Calculated properties

r²SCAN gives ZrTi2Co intermetallic (Cmcm, No. 63) an unscreened Drude plasma energy of 3.31 eV, a lowest of the three principal unscreened plasma energies of 2.80 eV, an energy of the lowest-lying plasmon of 15.80 eV, a fraction of incident sunlight absorbed by an opaque specimen of 42 %, a VLT (10 nm film) of 16 % and an energy width ΔE of the hyperbolic window of 0.00 eV.
r²SCAN+U shifted to the HSE06 gap gives Sr2YNi2AlO7 (Ima2, No. 46) a refractive index at 589 nm for light polarized along a of 1.92, a real part of the refractive index for E ∥ b at 589 nm of 1.98 and a refractive index nc at 589 nm of 1.96.
r²SCAN predicts that Na5CuF8 (sodium copper fluoride) (Cmmm, No. 65) has a net magnetization of 0.12 T.
r²SCAN gives Mg4Ru intermetallic (I4/m, No. 87) an average interband ε₂ between 800 and 2500 nm of 29.